Simulation summary

| Crystal | Space group | Case | Functional | Electron work function [eV] |
|---|---|---|---|---|
| NbRu2RhAl2(110) | P4mm | 4.3 Å film | HSE06 | 4.50 |
| BaIrNiAs2(100) | I-4m2 | 10.0 Å film | r2SCAN-L | 3.43 |